Calculated properties

In8P7Sb (space group P-4m2), on the lattice of In8As7Sb by r2SCAN meta-GGA → bulk modulus B_0 41 GPa
tetragonal Mn2Fe5Ni (space group No. 99) by MACE-MPA-0 (machine-learned potential) → bulk modulus B_0 130 GPa
tetragonal RbV2S2O (space group No. 123), on the lattice of CsV2S2O by DFT (PBEsol) → bulk modulus B_0 54 GPa
monoclinic Ti3Nb2V2 (space group No. 12) by DFT (PBEsol) → bulk modulus B_0 148 GPa
cubic Pd (space group No. 225) by PET-MAD-S 1.6 (machine-learned potential) → bulk modulus B_0 174 GPa [lab value: bulk modulus 180.8 GPa (298 K, isothermal)]
C26H26Br2N2Te3 (space group P-1) by r2SCAN+D3(BJ) → bulk modulus B_0 11 GPa
Ni7Ag2 (space group P-62m), on the lattice of Ni7Cu2 by DFT (PBEsol) → bulk modulus B_0 322 GPa
SC16 AlAs by DFT (PBEsol) → bulk modulus B_0 72 GPa [lab value: AlAs (zincblende, F-43m): bulk modulus 77 GPa]
cubic TiFeNiGa (space group No. 216) by r2SCAN meta-GGA (remark: not the ground state) → bulk modulus B_0 166 GPa
monoclinic Cr2NbVO8 (space group No. 10) by MACE-MPA-0 (machine-learned potential) → bulk modulus B_0 206 GPa
SnGeSSe3 (space group P21/m) by MACE-MPA-0+D3(BJ) (machine-learned potential) → bulk modulus B_0 32 GPa
Al3B4N6As (space group R3m) by PET-MAD-S 1.6 (machine-learned potential) → bulk modulus B_0 226 GPa
tetragonal CoCu3Al2 (space group No. 99) by MACE-MPA-0 (machine-learned potential) → bulk modulus B_0 138 GPa
tetragonal Fe3Ru4Si (space group No. 139) by PET-OMat-S (machine-learned potential) → bulk modulus B_0 197 GPa
hexagonal HfZr5N6 (space group No. 189) by DFT (PBEsol) → bulk modulus B_0 224 GPa
cubic Y2PdAg (space group No. 225) by DFT (PBEsol) → bulk modulus B_0 87 GPa